DFT results

compound	space group	functional	result
AgCuAl$_{2}$Te$_{4}$	I$\bar{4}$	PBEsol	volume 28 Å³ per atom
PtPd$_{2}$Ga	P4/mmm	PBEsol	bulk modulus 209 GPa
NaRhSe$_{2}$	R3m	HSE06	energy of formation -0.9 eV per atom
rhombohedral sodium azide	-	r²SCAN	volume 14 Å³ per atom